Simulation summary

[DFT-r2SCAN] Zn2Y5Se2 [Cmce]: Y 4d orbital occupancy per atom = 2.3, centroid of the occupied Y 4d PDOS (EF = 0) = -1.99 eV, Zn 3d orbital occupancy per atom = 9.9, centroid of the occupied Zn 3d PDOS (EF = 0) = -7.02 eV, Se 4p orbital occupancy per atom = 4.6, centroid of the occupied Se 4p PDOS (EF = 0) = -4.82 eV